Simulation summary

F on O's site in amorphous In-Ga oxide (In:Ga = 3:1), at an O site originally bonded to Ga at 1.95 Å, In at 2.14 Å, In at 2.26 Å, In at 2.45 Å / DD-PBE0 (remark: a learned potential made the glass; not checked against measurements; one site in one model) / reaction energy for filling the oxygen vacancy with ½F2 (charge state 0 → +1, Fermi level at the CBM, negative if favorable): -4.41 eV / reaction energy for filling the oxygen vacancy with ½F2 (charge state +2 → +1, Fermi level at the CBM, negative if favorable): -4.62 eV
[Ba(C4H4O6)(H2O)7] in water, distorted bicapped square antiprismatic, singlet, ligand bound by 2 alcohol OH and 1 carboxyl O, protonated at coordinated alcohol O ×2; ligand, in any protonation state: L-tartrate / B3LYP-D4/C-PCM with no outer waters / O–H bond length of the H with the most positive partial charge: 0.970 Å / ZPVE: 672.4 kJ/mol / CN of Ba: 10.0
gaseous CuC7H12N3 in the saturated vapor over solid Cu2(C7H12N3)2 (C7H12N3 has SMILES C1CN=C2[N-]CCCN2C1), molecular solid, space group: P21/c, formula units per primitive cell: 2 / r2SCAN-D4//rev-vdW-DF2 (remark: the same calculation in rev-vdW-DF2 missed its lab check on differences between like compounds; melting and decomposition are ignored; this method overstates metal-organics' vapor pressures, on average over tenfold; a very soft mode may overstate the entropy and pressure) / mole fraction at T(P_vap = 1 Torr): 3.1e-15
a-In–Ga–Zn–O with cation ratio In:Ga:Zn = 1:1:2, Ga atom (neighbours O at 1.82, 1.83, 1.85 and 1.88 Å; nearest metal Ga at 3.11 Å; 4.9 Å from the defect) at an O vacancy (charge +1; the missing O was bonded to 1 In, 1 Ga and 2 Zn; nearest metals Zn at 2.2 Å, Ga at 2.3 Å, In at 2.5 Å, Zn at 2.7 Å and Zn at 2.9 Å) / HSE06 on r2SCAN geometries (remark: not checked against measurements; a learned potential made the glass; this method's Ga and In couplings were 30 to 70% too small in two measured radicals; the isotropic part lacks core polarization; this form is never the stable one in HSE06) / ⁶⁹Ga isotropic hyperfine coupling constant: 37.7 MHz / smallest-magnitude principal value of the ⁶⁹Ga hyperfine tensor: 35.9 MHz / intermediate-magnitude principal value of the ⁶⁹Ga hyperfine tensor: 36.0 MHz / largest-magnitude principal component of the gallium-69 hyperfine interaction: 41.2 MHz